## Ba3AuAg3, (100)-oriented slab, thickness ≈ 11 Å, indices referred to the ordered cell
HSE06 hybrid DFT results
remark: doubtful: this k-mesh is coarse for a metal
WF: 2.49 eV

## Sc2FeIn [P4/mmm], (110) surface, 6.7 Å thick layer
r2SCAN meta-GGA results
WF: 3.96 eV

## Ag2Sn, (100)-oriented slab, roughly 7 Å in thickness, outermost Sn sites occupied by Bi
r2SCAN meta-GGA results
WF: 4.26 eV

## WAg [Cmme], (100) surface, 6.3 Å thick layer
DFT (PBEsol) results
WF: 4.26 eV

## Ti6Ga2C [Fm-3m], (111) surface, 4.7 Å thick layer
DFT (PBEsol) results
WF: 4.22 eV

## Sr4Mg3 [I4/mmm], (101) surface, 8.1 Å thick layer
DFT (PBEsol) results
WF: 2.59 eV

## Ir2CoAl, (11-20)-oriented slab, roughly 8 Å in thickness, outermost Al sites occupied by Zn
DFT (PBEsol) results
WF: 4.75 eV

## CoCu3Sn6 [P21/c], (001) surface, 18.2 Å thick layer
DFT (PBEsol) results
WF: 4.31 eV